Calculated properties

[DFT (r2SCAN)] hexagonal Sc6IrAlSn (P-6): total magnetic moment per atom = 0.26 μB per atom
[DFT (r2SCAN)] tetragonal BaGe3 (I4/mmm): width of the photon-energy interval showing hyperbolic behaviour = 0.27 eV, chroma C* = 3, CIELAB lightness = 80, a* = 0.00, colour coordinate b* = 3, lowest principal plasma energy = 1.89 eV
[DFT (r2SCAN)] rhombohedral CaSb2S4 (R-3m): ΔHf = -0.83 eV per atom
[a learned potential, quasi-harmonic to first order, on a structure that the potential relaxed and DFT didn't] orthorhombic LaB2C4 (Cmmm): mean linear thermal expansivity at 300 K calculated with a machine-learned force field (MLFF) = 4.2 ppm/°C, average coefficient of linear thermal expansion between 300 and 1000 K from a machine-learned interatomic potential = 5.4 ppm/°C, MLIP-predicted mode-averaged Gruneisen parameter at T = 300 K = 0.90, (∂P/∂T)_V at 300 K from a machine-learned interatomic potential = 1.62 MPa/K, linear thermal expansion coefficient along the a axis at 300 K from a machine-learning potential = 1.2 ppm/°C, linear thermal expansivity parallel to b at T = 300 K (machine-learned force field) = -0.2 ppm/°C
[phonons alone in PBEsol, at 300 K] Re3Ni (P63/mmc): electronic mean free path ℓ at T = 300 K = 14.5 nm
[r2SCAN, of the electrons alone, at long wavelengths] orthorhombic ZnMoTeO6 (P2_12_12): optical anisotropy Δn = 0.287, refr. index = 2.138
[r2SCAN+rVV10, from the elastic constants] tetragonal K4OBr2 (I4/mmm): compressional wave speed in the polycrystal = 3.56 km s⁻¹, vt (polycrystal) = 1.94 km s⁻¹, Debye characteristic temperature from elastic data = 201 K
[DFT (r2SCAN)] LiGeI3 (R3c): optical permittivity ε_opt = 6.97
[r2SCAN+rVV10] monoclinic WOSBr6 (C2): ΔHf = -0.63 eV per atom
[DFT (PBEsol)] tetragonal ScTiGe (P4/nmm): mean atomic volume = 18.0 Å^3/atom
[DFT (r2SCAN)] K2AuOH (P21/m): ΔHf = -0.97 eV per atom
[DFT (r2SCAN)] ScRh3H4 (Pm-3m): mean atomic volume = 8.4 Å^3/atom